{"formula": "Mo(110) (clean surface)", "case": "reaction MoOCl4 → MoOCl3* + Cl* at a full inhibitor layer of ethanol (bound by EtOH → C2H5O* + ½ H2; 5.9 per nm²), supercell area 1.54 nm², p_gas = 10 Pa", "xc": "transition-state theory on rev-vdW-DF2//r2SCAN+rVV10", "remark": "not checked against measurements; a product has no bond to the surface, and might desorb; an upper limit; the adsorbed precursor is ionized, so this holds only at about one per cell; the inhibitors move aside, over an unknown barrier; with estimated vibrations", "log10 of the site-normalized net reaction rate in s⁻¹ at 250 °C, with competing channels neglected": 4.2, "log10 of the site-normalized net reaction rate in s⁻¹ at 400 °C, with competing channels neglected": 4.1, "log10 of the site-normalized net reaction rate in s⁻¹ at 550 °C, with competing channels neglected": 2.3}
{"formula": "aqueous-phase ligand exchange between [Ge(H3SiO4)(OH)3] and H4SiO4 yielding [Ge(H3SiO4)2(OH)2] + H2O", "case": "ligand, in any protonation state: silicate", "xc": "ωB97M-V/SMD//B3LYP-D4 with no outer waters", "remark": "not checked against measurements, and ωB97M-V/SMD's mean absolute error on binding constants is 8.1 log units", "log10 equilibrium constant (25 °C)": -0.2, "standard Gibbs free energy of reaction at 25 °C [kJ/mol]": 1.2}
{"formula": "CCCCC adsorbed on Si-terminated CoSi2(111)", "xc": "rev-vdW-DF2", "remark": "the surface itself rearranges", "Bader net charge Q_ads [e]": -4.25, "ΔΦ_ads at an area of 1.12 nm² per adsorbate [eV]": -0.18, "ω_max of the adsorbate (harmonic) [cm^-1]": 1315}
{"formula": "α-cristobalite SiO2(101) with 4.9 single silanols per nm²", "case": "band of the O-H stretch of OH bonded to Hf (the lower in wavenumber of 2 such; one mode per cell) at the reacting site after the step Hf-O-H* + SiH3(NiPr2) → Hf-O-SiH3* + HNiPr2 (earlier: HfCl4 binds at O-H and loses Cl as HCl, then H2O replaces the grafted group's Cl with OH, releasing HCl (three times)), 1.6 nm² cell", "xc": "r2SCAN+rVV10", "remark": "not checked against measurements; the product may have lower forms", "infrared intensity I_⊥ (per cell, field perpendicular to the surface plane) [km/mol]": 16}
{"formula": "adsorbate-free W(100)", "case": "one impact of a neutral 15 eV He atom, normal incidence, impact parameters 1.65 and 1.80 Å to two top-layer W atoms, slab at 0 K, depth measured from the topmost host atom, positive inward", "xc": "r2SCAN molecular dynamics", "remark": "one trajectory, not a mean", "potential energy change ΔV at 16.2 fs along the trajectory [eV]": 14.11, "potential energy change ΔV at 18.8 fs along the trajectory [eV]": 7.77, "potential energy change ΔV at 25.7 fs along the trajectory [eV]": 2.35, "potential energy change ΔV at 28.4 fs along the trajectory [eV]": 1.06, "potential energy change ΔV at 31.1 fs along the trajectory [eV]": 0.62, "potential energy change ΔV at 36.2 fs along the trajectory [eV]": 0.53}
{"formula": "the gas-phase dissociation Ni(CO)2(py)⁺ → Ni(CO)(py) + CO⁺", "case": "py: pyridine", "xc": "ωB97M-V//ωB97X-D3(BJ)", "remark": "not checked against measurements; the double hybrid and the other functionals disagree", "dissociation energy at 0 K [eV]": 9.21}
{"formula": "zinc-blende GaAs", "sg": "F-43m", "case": "vacancy of Ga, net spin 3 μB at charge 0 and 2 μB at charge -1", "xc": "DD-r2SCAN", "remark": "the spin is unsure; such values missed their lab check", "E_em for electron capture at q = 0 (vertical, if radiative) [eV]": 0.84, "optical ionization energy (vertical) for electron detrapping from charge -1 [eV]": 1.30, "vertical optical ionization energy, hole to the valence band, initial charge state 0 [eV]": 0.51}
{"formula": "Si", "case": "(O(i) + S(Si)) complex, in the q = 0 charge state", "xc": "r2SCAN", "remark": "such values missed their lab check; one k-point can split like atoms by about 0.3 eV; the frozen core may make Si's shifts 10 to 20% too large", "Si 2p initial-state CLS (binding-energy scale, perfect-crystal reference) of one atom at a distance of 1.9 Å from the defect centre [eV]": 0.97, "Si 2p initial-state CLS (binding-energy scale, perfect-crystal reference) of one atom at a distance of 2.5 Å from the defect centre [eV]": 0.67, "initial-state Si 2p BE shift vs. the perfect crystal (avg. of 2 atoms, 2.6 Å from defect center) [eV]": 0.61, "Si 2p initial-state CLS (binding-energy scale, perfect-crystal reference) of one atom at a distance of 3.4 Å from the defect centre [eV]": 0.04, "initial-state Si 2p BE shift vs. the perfect crystal (avg. of 2 atoms, 3.7 Å from defect center) [eV]": -0.17, "Si 2p initial-state CLS (binding-energy scale, perfect-crystal reference) of one atom at a distance of 3.8 Å from the defect centre [eV]": 0.19}